Computed values

Q: What does r²SCAN+rVV10 give for rhombohedral germanium phosphide (space group R-3m, #166) (for T = 600 K)?
A: The v_median of heat carriers along the axis of smallest κ is 1.9 km/s and the median heat-carrier lifetime in the least thermally conductive direction is 220 ps.

Task: estimate the r2SCAN meta-GGA result for orthorhombic copper rhodium tin selenide (CuRhSnSe4) (space group Imma, #74).
Answer: vibrational Helmholtz free energy at 50 K 29 meV atom⁻¹, vibrational Helmholtz free energy at 100 K 25 meV atom⁻¹, vibrational Helmholtz free energy at 200 K 5 meV atom⁻¹, vibrational Helmholtz free energy at 298 K -26 meV atom⁻¹, vibrational Helmholtz free energy at 600 K -163 meV atom⁻¹ and vibrational Helmholtz free energy at 1000 K -405 meV atom⁻¹

Q: What does r²SCAN+rVV10 give for monoclinic NaBr·2H2O (space group P21/c, #14)?
A: The volume is 13 Å³ per atom.

Task: estimate the r²SCAN+rVV10 and r²SCAN result for wurtzite copper(I) iodide (space group P63mc, #186).
Answer: maximum TSM electromechanical coupling k² 0.5 %, max. e31,f (clamped film) 0.11 C m⁻² and maximum harvesting FOM (e_31,f)²/(ε_0ε_r) 0.22 GPa

Q: What does HSE06 hybrid DFT give for monoclinic AgAlO8S2 (space group C2/m, #12)?
A: The high-frequency relative permittivity is 2.60, the refractive index is 1.61, the birefringence Δn is 0.023, the electronic zero-frequency reflectivity R(0) is 0.055 and the electronic contribution to the polarizability is 12.0 Å³ per formula unit.

Q: What does r2SCAN meta-GGA give for TaN (space group I41md)?
A: The first-neighbor distance r(Ta–N) is 2.21 angstrom.

Task: estimate the r²SCAN with spin–orbit coupling result for hole-type charge carriers in trigonal Ba3Ge6N2O12 (space group P-3, #147).
Answer: thermoelectric power at 300 K and a carrier density of 1e+18 cm⁻³ 689 uV/K, thermoelectric power at 300 K and a carrier density of 1e+19 cm⁻³ 491 uV/K, thermoelectric power at 300 K and a carrier density of 1e+20 cm⁻³ 300 uV/K and thermoelectric power at 300 K and a carrier density of 1e+21 cm⁻³ 132 uV/K

Q: What does r²SCAN+rVV10 give for monoclinic AsBa2P (space group Cm, #8)?
A: The average self-force constant of Ba is 67 N/m, the average self-force constant of As is 91 N/m and the average self-force constant of P is 83 N/m.

Task: estimate the HSE06 with spin–orbit coupling result for hole-type charge carriers in calcium metagermanate perovskite (space group Pnma, #62).
Answer: thermoelectric power at 900 K and a carrier density of 1e+18 cm⁻³ 833 uV/K, thermoelectric power at 900 K and a carrier density of 1e+19 cm⁻³ 634 uV/K, thermoelectric power at 900 K and a carrier density of 1e+20 cm⁻³ 437 uV/K and thermoelectric power at 900 K and a carrier density of 1e+21 cm⁻³ 244 uV/K

Task: estimate the HSE06 with spin–orbit coupling result for electrons in the conduction band of orthorhombic magnesium telluromolybdate (space group P21212, #18).
Answer: thermoelectric power at 600 K and a carrier density of 1e+18 cm⁻³ -735 uV/K, thermoelectric power at 600 K and a carrier density of 1e+19 cm⁻³ -536 uV/K, thermoelectric power at 600 K and a carrier density of 1e+20 cm⁻³ -339 uV/K and thermoelectric power at 600 K and a carrier density of 1e+21 cm⁻³ -155 uV/K

Task: estimate the r2SCAN meta-GGA result for monoclinic barium iodate (space group C2/c, #15).
Answer: phonon cutoff frequency 823 cm^-1, highest LO phonon frequency at Γ 822 cm^-1, phonon band centre 319 cm^-1, θ_D (from mean phonon frequency) 613 K, largest phonon DOS gap 311 cm^-1 and E_ZPE 59.4 meV atom⁻¹

Q: What does r²SCAN with spin–orbit coupling give for hole-type charge carriers in triclinic C12H10Cl2HgN2O4 (space group P-1, #2)?
A: The maximum power factor divided by relaxation time at 300 K is 7.4 ×10¹⁰ W/(m K² s), the maximum power factor divided by relaxation time at 600 K is 9.3 ×10¹⁰ W/(m K² s) and the maximum power factor divided by relaxation time at 900 K is 10 ×10¹⁰ W/(m K² s).